revPBE+D3 predicts that vaesite (NiS2) (remark: D3 may have made this false; in its own antiferromagnetic order) has a net magnetization of 0.0 μ_B/atom.